{"compound": "zincite (zinc monoxide)", "system": "complex formed by silver replacing zinc and sodium replacing zinc, charge 0, spin 1, about Cs symmetry, nucleus: Zn with 4 O at 1.95 to 2.01 Å, 3.25 Å from the atom with the most spin, mean of 2 alike", "method": "DD-PBE0 on HSE06 geometries", "remark": "the isotropic part lacks core polarization", "isotropic hyperfine coupling constant of ⁶⁷Zn [MHz]": -5.78, "axial hyperfine parameter b(⁶⁷Zn) (where A∥ = a + 2b) [MHz]": -0.69}